Simulation summary

* bare (100) face of TiN, bis(cyclopentadienyl)dihydridomolybdenum adsorbed on a full inhibitor layer of acetic acid (bound by AcOH → C2H3O2* + ½ H2; 5.6 per nm²), less one molecule per cell,, cell footprint 1.78 nm²: rev-vdW-DF2//r²SCAN+rVV10 (remark: not checked against measurements) molecular adsorption energy (negative if bound) -1.00 eV
* H–Si(110) (every top-layer Si singly H-terminated), SiHCl3 adsorbed, cell footprint 1.25 nm²: rev-vdW-DF2//r²SCAN+rVV10 (remark: not checked against measurements) molecular adsorption energy (negative if bound) -0.29 eV
* clean Ru(0001), (cyclopentadienyl)tris(dimethylamido)hafnium adsorbed on a full inhibitor layer of 1,3-dimethylimidazol-2-ylidene (bound by IMe → C5H7N2* + ½ H2; 3.8 per nm²), cell footprint 1.57 nm²: r²SCAN+rVV10 (remark: not checked against measurements) molecular adsorption energy (negative if bound) -0.70 eV
* clean W(110), HfI4 adsorbed on a full inhibitor layer of 3-hexyne (bound by hexyne → C6H9* + ½ H2; 3.4 per nm²), less one molecule per cell,, cell footprint 1.48 nm²: optB88-vdW//r²SCAN+rVV10 (remark: not checked against measurements) molecular adsorption energy (negative if bound) -0.96 eV
* methylated amorphous SiO2 as a model for SiOCH, with 2.8 Si–CH3 nm⁻² and 1.4 OH nm⁻², (benzene)(1,3-cyclohexadiene)ruthenium adsorbed on a full inhibitor layer of bis(dimethylamino)dimethylsilane (bound by SiMe2(NMe2)2 + H* → SiC4H12N* + C2H7N; 0.7 per nm²), cell footprint 1.45 nm²: rev-vdW-DF2//r²SCAN+rVV10 (remark: not checked against measurements; one patch of a glass that a learned potential made; the slab may have a lower form) molecular adsorption energy (negative if bound) -0.61 eV
* amorphous Si3N4 with 4.3 NH2 and 4.3 NH per nm², RuO4 adsorbed on a full inhibitor layer of benzenethiol (bound by PhSH + NH2* → C6H5S* + NH3; 3.4 per nm²), less one molecule per cell,, 1.16 nm² cell: HSE06-D3(BJ)//r²SCAN+rVV10 (remark: not checked against measurements; one patch of a glass that a learned potential made; the slab has a lower form) molecular adsorption energy (negative if bound) -0.55 eV
* a-Al2O3 (7.2 OH/nm²), Mo(C6H6)2 adsorbed on a full inhibitor layer of (dimethylamino)trimethylsilane (bound by SiMe3(NMe2) + H* → SiC3H9* + C2H7N; 2.7 per nm²), less one molecule per cell,, cell footprint 1.11 nm²: rev-vdW-DF2//r²SCAN+rVV10 (remark: not checked against measurements; a structure isn't fully relaxed; one patch of a glass that a learned potential made; the slab has a lower form) molecular adsorption energy (negative if bound) -0.83 eV
* clean Mo(110), H2 adsorbed on a full inhibitor layer of (dimethylamino)trimethylsilane (bound by SiMe3(NMe2) → SiC5H14N* + ½ H2; 2.0 per nm²), cell footprint 1.54 nm²: RPBE//r²SCAN+rVV10 (remark: r2SCAN+rVV10 missed its lab check on layers' densities and losses) molecular adsorption energy (negative if bound) 0.22 eV